Calculated properties

Se segregated at the Σ9 (114)[11̄0] symmetric tilt grain boundary in bcc Mo, Mo substitutional site, 1.3 Å off the boundary plane, 1 solute/0.84 nm² | r2SCAN (remark: this method missed its lab check) | segregation energy from a substitutional site in bulk Mo (negative if bound): -1.36 eV
monoclinic hafnia in P2₁/c, monoclinic, Ti_Hf–Y_Hf, lowest-energy configuration for each charge state | HSE06 (remark: the pair may not be bound; its two charges lie on unlike sites or axes; not checked against measurements) | transition level above valence band (-2/-3): 5.53 eV | pressure coefficient of the transition level's height above the valence band (-2/-3): 34 meV/GPa | pressure coefficient of the transition level's depth below the conduction band (-2/-3): -33 meV/GPa
HfZrO4 in Pc, Sr on Hf's site next to Y on Hf's site, polar orthorhombic phase, Hf and Zr in alternate (001) planes, charge 0, spin 1/2, about C1 symmetry, nucleus: Hf with 7 O at 1.96 to 2.25 Å, 3.14 Å from the atom with the most spin | PBEsol on HSE06 geometries (remark: a lower, rearranged state exists) | net spin on the atom (in its Voronoi cell): -0.004 electrons
ZnInGaO₄ (indium gallium zinc oxide) in R3m, rhombohedral, Na_In defect, ordered approximant, zero net defect charge | HSE06 | distance from Na to O (the 6th nearest O): 2.43 Å | stretching force constant between Na and O (the 6th nearest O): 0.3 eV/Å²
InP (110) surface, otherwise clean, reaction AsH3(g) + Cl* → AsH2* + HCl(g) (exchange with a surface group; the molecule's H atom bonds to the surface group's Cl atom, and the rest of the molecule stays on the surface) at a surface In atom, co-adsorbed H on an adjacent P, slab supercell with 1.47 nm² surface area per side | r²SCAN+rVV10 | zero-point correction to the adsorption energy before reaction: 0.06 eV | zero-point correction to the reaction energy (from the separated reactants to the separated products): -0.02 eV
(101̄0) surface of AlN, otherwise clean, reaction In(CH3)2* + H* → InCH3* + CH4(g) (elimination from an adsorbed fragment; the group's CH3 leaves with the other site's H) at two bonded surface atoms (Al-H and N-In(CH3)2), computational cell spanning 1.23 nm^2 | RPBE//r²SCAN+rVV10 (remark: not checked against measurements; other bonds change too; the surface rearranged as it relaxed) | reaction energy (to the separated products): -0.87 eV | reaction energy (to the adsorbed products, before desorption): -0.78 eV | desorption energy of the gaseous product: -0.09 eV
an extra Au atom in amorphous Ir45Ta55, relaxed from the largest voids, mean over sites | r2SCAN (remark: a learned potential made the glass) | Bader charge of Au (at rest): -0.98 e | Bader volume of Au (at rest): 19.4 Å³ | magnetic moment of Au (at rest): 0 μB | distance from Au to its nearest atom (at rest): 2.62 Å
theta-aluminum oxide, V_Al–Hᵢ, charge 0, spin 1, on the Al site with 4 O at a mean 1.77 Å, about C1 symmetry, nucleus: Al with 4 O at 1.75 to 1.80 Å, 3.4 Å from the atom with the most spin | DD-PBE0 on HSE06 geometries (remark: the isotropic part lacks core polarization) | isotropic ²⁷Al hyperfine coupling a: -8.39 MHz | axial ²⁷Al hyperfine coupling b (A∥ = a + 2b): -0.31 MHz
bare Cu2O(111), reaction TiCl4 → TiCl3* + Cl* (dissociative adsorption), computational cell spanning 1.24 nm^2 | rev-vdW-DF2//r²SCAN+rVV10 (remark: r2SCAN+rVV10 missed its lab check on barriers; other bonds change too) | activation barrier (from the adsorbed state): 0.38 eV | transition-state energy (relative to the separated reactants): -2.37 eV | reverse barrier: 0.04 eV
diamond cubic Si in Fd-3m, C on Si's site next to Te on Si's site, charge +1, spin 1/2, about C3v symmetry, nucleus: Si with 4 Si at 2.35 to 2.36 Å, 8.29 Å from the atom with the most spin, mean of 3 alike | r²SCAN on HSE06 geometries (remark: sensitive to the k-mesh; the isotropic part lacks core polarization) | isotropic ²⁹Si hyperfine coupling a: -5.43 MHz | axial ²⁹Si hyperfine coupling b (A∥ = a + 2b): -0.38 MHz
Si₃N₄ (silicon nitride), lattice N atom given an initial recoil energy, β-Si3N4 structure, on a threefold axis, bonded to 3 Si, 182-atom cell at 0 K | r²SCAN molecular dynamics (remark: not checked against measurements; the damage lies in a narrow window, as a stronger kick left none) | lowest threshold displacement energy (for any lasting damage, of 12 directions tried): 13.7 eV
diamond (carbon), Mg_C–O_C, charge -1, spin 1/2, about Cs symmetry, nucleus: C with 4 C at 1.48 to 1.55 Å, 1.48 Å from the atom with the most spin, mean of 2 alike | r²SCAN on HSE06 geometries (remark: in a test radical the isotropic part was over 25% off the all-electron value) | isotropic ¹³C hyperfine coupling a: -27.1 MHz | axial ¹³C hyperfine coupling b (A∥ = a + 2b): 1.31 MHz
O on Te's site beside O on Te's site across the layer in free-standing monolayer 2H-MoTe2 | r²SCAN+rVV10 (remark: not checked against measurements) | formation energy when neutral (from O2 gas and solid Te): -4.09 eV
tetragonal STO, Ru_Ti defect, charge +2, spin 1, about C1 symmetry, nucleus: O with 1 Ru at 1.87 Å, 1 Ti at 2.12 Å and 3 Sr at 2.71 to 2.81 Å, 1.87 Å from the atom with the most spin | DD-PBE0 on HSE06 geometries (remark: some of the distortion may be the host's own) | isotropic ¹⁷O hyperfine coupling a: -2.55 MHz | axial ¹⁷O hyperfine coupling b (A∥ = a + 2b): -9.53 MHz | net spin on the atom (in its Voronoi cell): 0.089 electrons
Ni₃Si (trinickel silicide) in Pm3̄m, cubic, Mg_Si defect | r2SCAN | Bader charge of Mg: 1.59 e | magnetic moment of Mg: 0.02 μB | relaxation volume: 4.5 Å³ | shortest Mg-Ni distance: 2.51 Å
hydroxylated anatase TiO₂(001) surface with a terminal OH density of 4.7 nm⁻², reaction O-Ti(C5Me5)(OMe)2* + H2O → O-Ti(C5Me5)(OH)(OMe)* + MeOH (co-reactant's ligand exchange; following O-H* + Ti(C5Me5)(OMe)3 → O-Ti(C5Me5)(OMe)2* + MeOH; the grafted Ti is bonded to one O of the surface), 1.28 nm² simulation cell | r²SCAN+rVV10 | H-O distance at the transition state (a bond that the reaction forms): 0.99 Å | Ti-O distance at the transition state (a bond that the reaction forms): 2.83 Å | O-H distance at the transition state (a bond that the reaction breaks): 1.77 Å | Ti-O distance at the transition state (a bond that the reaction breaks): 2.09 Å | lower bound on the transition state's imaginary frequency: 59 cm-1
RhCl on the Si-terminated RhSi(011) surface (MnP type, axes b < a < c) with a precoverage of 3.8 Cl per nm², periodic surface cell of 1.58 square nanometres | RPBE//rev-vdW-DF2 (remark: the same calculation in rev-vdW-DF2 missed its lab check on clean surfaces; an adsorbed state may be short-lived) | change in adsorption energy from the clean surface (positive if weaker): 0.10 eV
amorphous multicomponent oxide with In, Ga and Zn cations in a mole ratio of 5:1:6, O atom (bonded to 2 In, 1 Ga and 1 Zn; 3.96 Å from the defect) at interstitial H (charge -1; as H on metal; nearest metals In at 1.8 Å, In at 1.9 Å, In at 2.8 Å, Ga at 3.1 Å and In at 3.5 Å) | LAK on r²SCAN geometries (remark: such values missed their lab check; a learned potential made the glass; usually not the lowest form at this charge; includes a lasting rearrangement of the glass) | quadrupole coupling C_Q of ¹⁷O: 3.50 MHz
Cu in Fm-3m, solute Ga on the (111) surface, unreconstructed, with the B step (close-packed, with a triangular microfacet), on the vicinal (332) surface with terraces 11.7 Å wide, one Ga per 7.6 Å of step, with Ga as an adatom on the terrace, in an hcp hollow | PBEsol (remark: not checked against measurements; on a coarse k-mesh) | energy above its best site as an adatom on the terrace: 0.00 eV
clean (0001) surface of ruthenium, band of the up-and-down vibration of H bonded to three Ru (mixed with the in-plane vibration of H bonded to three Ru; one mode per cell) at the reacting site after the step C5H5* → C5H4* + H* (earlier: Cp is adsorbed alone), slab model with a cell area of 1.0 nm² | r²SCAN+rVV10 (remark: such values missed their lab check in r2SCAN+rVV10; the product may have lower forms) | harmonic wavenumber: 1204 cm-1 | harmonic wavenumber with D in place of H: 855 cm-1
ligand-exchange intermediate for TiH₃Cl(g) + BH₃(g) → TiH₄(g) + BH₂Cl(g), on the singlet surface, new bonds made with the old ones still present | PBE0-D3(BJ)//ωB97X-D3(BJ) (remark: not checked against measurements) | enthalpy at 298 K relative to the separated reactants: -99.1 kJ/mol
clean (101̄0) facet of wurtzite-phase ZnO, reaction N2H4 → NHNH2* + H* (dissociative adsorption), 1.34 nm² simulation cell | HSE06-D3(BJ)//r²SCAN+rVV10 (remark: not checked against measurements) | adsorption energy before reaction (negative if bound): -1.84 eV | reaction energy (from the separated reactants to the product): -1.63 eV
α-cristobalite SiO2(101) with 4.9 single silanols per nm², etch step (*NH)2(*O)SiF + HF(g) + NH3(g) → (*NH)2SiF2 + *OH + NH3(g) (HF breaking the Si-O back bond, with NH3 as the proton's relay; NH in place of two of the site's O neighbours), 1.63 nm² cell | HSE06-D3(BJ)//r²SCAN+rVV10 with a CCSD(T) cluster correction (remark: not checked against measurements; a proton is already shared or passed in the adsorbed state) | co-adsorption energy of both molecules before reaction (negative if bound): -1.56 eV
HfSiO4 in I41/amd, Si on Hf's site next to Si on Hf's site, charge +1, spin 1/2, about C1 symmetry, nucleus: Hf with 8 O at 2.07 to 2.30 Å, 4.23 Å from the atom with the most spin | r²SCAN on HSE06 geometries (remark: the isotropic part lacks core polarization) | isotropic ¹⁷⁷Hf hyperfine coupling a: -1.30 MHz | axial ¹⁷⁷Hf hyperfine coupling b (A∥ = a + 2b): 0.14 MHz
Ge(001) surface with a 2×1 surface unit cell and Cl termination, neutral Se atom on Ge's site, 1.28 nm² simulation cell | RPBE//r²SCAN+rVV10 (remark: r2SCAN+rVV10 missed its lab check; includes a rearrangement of the surface; other bonds change too) | segregation energy from the ninth atomic layer to the top atomic layer (negative if favourable): -0.75 eV
missing O atom near the interface of a GeO₂ film on Ge(001), at a depth of 0.9 Å in amorphous GeO₂ from interface 2, 2-fold coordinated by Ge | HSE06 (remark: one site in one model; one charge is only metastable; this method missed its lab check) | transition level above valence band of amorphous GeO2 (0/-2): 4.51 eV | transition level below conduction band of amorphous GeO2 (0/-2): 0.67 eV
amorphous Ga-Zn oxide (Ga:Zn = 1:5), O atom (bonded to 1 Ga and 3 Zn; 2.55 Å from the defect) (the lower in shift of 2 such) at an O vacancy with one H 2.4 Å away (charge -1; as H on metal; the missing O was bonded to 4 Zn; the metals nearest to the vacant site are Zn at 1.6 Å, Zn at 1.6 Å, Zn at 1.8 Å, Zn at 2.3 Å and Zn at 3.2 Å) | r2SCAN (remark: not checked against measurements; a learned potential made the glass; the structure isn't a minimum in HSE06; it may ionize in a larger cell; metals trap two of the electrons, and in HSE06 such forms are almost never as stable as charge +1; without the cell's charged background, about 0.2 eV higher per unit of positive charge; with the core hole its sign may differ) | initial-state O 1s binding-energy shift (relative to its element's mean in the defect-free film): -0.18 eV | initial-state O 1s binding-energy shift (relative to the same atom without the defect): -0.14 eV
RuSi (ruthenium monosilicide) in Pm3̄m, cubic, vacancy-assisted W migration, substitutional on the Si site, paired with V_Si | optB86b-vdW on r²SCAN geometries (remark: not checked against measurements; may not be converged with the cell's size) | solute-vacancy binding energy (positive if they attract): 0.50 eV
non-crystalline HfAl₂O₅, reaction Hf-O + H2 → Hf-H + H-O of one molecule with one Hf-O bond, one 2.09 Å bond, chosen for its low-lying saddle point, between the attacked Hf (bonded to 6 O) and the leaving O (bonded to 2 Al and 1 Hf, at 99° and 111° to the bond) | r²SCAN on r²SCAN+rVV10 geometries (remark: not checked against measurements; a learned potential made the glass; the search is unsure in glasses with a metal) | energy of the molecule beside the bond before it reacts (relative to the free gas and the empty glass): 0.88 eV
diffusion of the interstitial C along the coincidence interface of tetragonal MoSi2(110) with Ta-terminated WC-type TaN(0001), lattices matched 4:9 by surface cells, in-plane rotation 0.1°, TaN lattice strained to fit by 2.8% and 2.5% | RPBE (remark: the same calculation in r2SCAN missed its lab check; an idealized interface) | segregation energy from the same defect in bulk MoSi2 (negative if bound): -3.84 eV
Si0.5Ge0.5(100)-(2×1), with one Cl on each dimer atom, etch step (*Ge)2SiCl2 → the surface without it + SiCl2(g) (SiCl2 leaving; once the site has reacted with 1 Cl2), at the Si that starts bonded to Cl at 2.03, Cl at 2.09, Ge at 2.37 and Ge at 2.43 Å, whose 2.37 Å bond breaks, whose 2.43 Å bond breaks, 1.22 nm² cell | HSE06-D3(BJ)//r²SCAN+rVV10 (remark: r2SCAN+rVV10 missed its lab check on desorption; includes the strain of a crowded layer; one random arrangement of the alloy) | reaction energy (to the separated products): 1.70 eV
ZnF₂(110) surface, top Zn atom (originally bonded to 5 F) carrying 1 dmae (the surface has 1 F fewer; dmae = 2-dimethylaminoethoxide), in-plane supercell area: 1.65 nm2 | r²SCAN+rVV10 | Bader charge of the Zn atom: 1.46 e | total Bader charge of the ligands: -0.50 e | outward displacement of the Zn atom: 0.30 Å | length of the Zn atom's shortest bond to the surface: 2.05 Å | number of the Zn atom's remaining bonds to the surface: 5